Calculations on an O atom (bonded to 2 In and 1 Zn; 2.34 Å from the defect) at an O vacancy holding one H (charge -1; as H on metal; the missing O was bonded to 2 In and 1 Zn; nearest metals In at 1.6 Å, In at 1.8 Å, Zn at 2.2 Å, Zn at 2.6 Å and In at 3.4 Å) in amorphous InGaZnO4 of low density (5.24 g/cm³) with r²SCAN (remark: such values missed their lab check; a learned potential made the glass; metals trap two of the electrons, and in HSE06 such forms are almost never as stable as charge +1) yield a ¹⁷O quadrupolar coupling constant C_Q of 5.96 MHz and a quadrupolar asymmetry parameter ηQ of 0.73.